First-principles data

With r2SCAN+rVV10, we obtain for K3 La3 S8 Zr1 (R-3m) an enthalpy of formation of -2.11 eV/atom. With r2SCAN meta-GGA, we obtain for Ag5 Al1 (P-62m) an enthalpy of formation of -0.03 eV/atom. With r2SCAN meta-GGA, we obtain for CaNbF6 (P-1) an enthalpy of formation of -3.62 eV/atom. With r2SCAN meta-GGA, we obtain for ZrTi2Si (Cmcm) an enthalpy of formation of -0.55 eV/atom.